Compound, Symmetry, Theory, Mixing enthalpy with respect to Fm-3m CsF and Fm-3m KF [meV per atom]
CsKF₂, "P4/mmm, #123", DFT (PBEsol), 50.76